Simulation summary

O on N's site with added H near the interface of Si3N4 on the polar faces of Al0.25Ga0.75N (4.1 Å into the Al0.25Ga0.75N from interface 1, the metal face, (0001), of Al0.25Ga0.75N against Si3N4) was studied in hybrid DFT (HSE06) (remark: one site in one model; the passivant doesn't stay bonded at the defect; not checked against measurements), where its binding energy (bound if positive) versus interstitial H at a depth of 5.8 Å in Al$_{0.25}$Ga$_{0.75}$N, Fermi energy at the CBM of Al$_{0.25}$Ga$_{0.75}$N equals 0.92 eV.